Computed values

| Compound | Case | Method | Remark | Result |
|---|---|---|---|---|
| amorphous InGaZnO₄ generated with a cooling rate of 3 K/ps | O atom (neighbours Ga at 1.96 Å (which has 5 O), Zn at 2.04 Å (4 O), In at 2.09 Å (5 O), In at 2.47 Å (6 O)), no defects, quench #6, broadening = 1 eV, energy calibrated to expt. ZnO peak | r²SCAN with a full core hole | such values missed their lab check; a learned potential made the glass | E_onset (O K-edge, σ = 0.25 Mb) 531.76 eV; O K-edge XAS intensity-weighted average energy (IWAE, 528–548 eV) 538.50 eV; energy position of peak 1 of 2 in the O K-edge X-ray absorption near-edge structure 534.1 eV; E_peak (O K-edge XAS, 2nd of 2 peaks) 537.4 eV |
| amorphous Ga-Zn oxide (Ga:Zn = 1:1) | O atom (neighbours Ga at 1.89 Å (which has 5 O), Ga at 1.97 Å (4 O), Zn at 2.05 Å (4 O), Zn at 2.11 Å (4 O)), defect-free, quenched sample 7, 1 eV broadening, energy scale calibrated to ZnO's measured peak | r²SCAN with half a core hole | such values missed their lab check; a learned potential made the glass | E_onset (O K-edge, σ = 0.25 Mb) 532.63 eV; O K-edge XAS intensity-weighted average energy (IWAE, 528–548 eV) 539.14 eV; photon energy at the only peak of the oxygen K-edge X-ray absorption spectrum 539.2 eV |
| amorphous mixed oxide of indium, gallium and zinc in the atomic proportions 5:1:3 | O atom (neighbours Zn at 1.93 Å (which has 4 O), Zn at 1.97 Å (4 O), Zn at 1.98 Å (4 O), In at 2.40 Å (5 O); 3.06 Å from the defect) at an O vacancy (charge 0; the missing O was bonded to 3 In and 1 Zn; nearest metals Zn at 1.7 Å, In at 2.0 Å, In at 2.2 Å, In at 2.8 Å and Zn at 3.0 Å), 1 eV line broadening, absolute energy scale set by the measured peak of ZnO | r²SCAN with half a core hole | such values missed their lab check; a learned potential made the glass; it may ionize in a larger cell | E_onset (O K-edge, σ = 0.25 Mb) 531.29 eV; O K-edge XAS intensity-weighted average energy (IWAE, 528–548 eV) 538.59 eV; energy position of peak 1 of 4 in the O K-edge X-ray absorption near-edge structure 533.0 eV; E_peak (O K-edge XAS, 2nd of 4 peaks) 535.8 eV; oxygen K-edge NEXAFS peak position (3rd peak out of 4) 538.9 eV; position of the 4th of 4 absorption peaks at the O K edge 545.4 eV |
| In-Zn-O in the amorphous phase (In:Zn at. ratio 2:1) | O atom (neighbours Zn at 2.02 Å (which has 4 O), In at 2.10 Å (5 O), In at 2.14 Å (4 O), In at 2.19 Å (6 O)), no defects, quench #6, broadening = 1 eV, energy calibrated to expt. ZnO peak | r²SCAN with a full core hole | such values missed their lab check; a learned potential made the glass | E_onset (O K-edge, σ = 0.25 Mb) 532.05 eV; O K-edge XAS intensity-weighted average energy (IWAE, 528–548 eV) 538.18 eV; energy position of peak 1 of 3 in the O K-edge X-ray absorption near-edge structure 533.9 eV; E_peak (O K-edge XAS, 2nd of 3 peaks) 536.7 eV; oxygen K-edge NEXAFS peak position (3rd peak out of 3) 538.2 eV |
| amorphous mixed oxide of indium, gallium and zinc in the atomic proportions 3:1:1 | O atom (neighbours In at 2.07 Å (which has 5 O), In at 2.10 Å (6 O), In at 2.10 Å (5 O)), no defects, quench #5, broadening = 1 eV, energy calibrated to expt. ZnO peak | r²SCAN with half a core hole | such values missed their lab check; a learned potential made the glass | E_onset (O K-edge, σ = 0.25 Mb) 530.91 eV; O K-edge XAS intensity-weighted average energy (IWAE, 528–548 eV) 538.53 eV; energy position of peak 1 of 6 in the O K-edge X-ray absorption near-edge structure 533.0 eV; E_peak (O K-edge XAS, 2nd of 6 peaks) 535.0 eV; oxygen K-edge NEXAFS peak position (3rd peak out of 6) 537.4 eV; position of the 4th of 6 absorption peaks at the O K edge 539.8 eV |
| non-crystalline In₂O₃ | O atom (neighbours In at 2.09 Å (which has 6 O), In at 2.16 Å (5 O), In at 2.19 Å (5 O), In at 2.26 Å (6 O)), no defects, quench #7, broadening = 1 eV, energy calibrated to expt. ZnO peak | LAK with a full core hole on r²SCAN geometries | such values missed their lab check; a learned potential made the glass | E_onset (O K-edge, σ = 0.25 Mb) 531.59 eV; O K-edge XAS intensity-weighted average energy (IWAE, 528–548 eV) 538.49 eV; energy position of peak 1 of 2 in the O K-edge X-ray absorption near-edge structure 533.4 eV; E_peak (O K-edge XAS, 2nd of 2 peaks) 537.8 eV |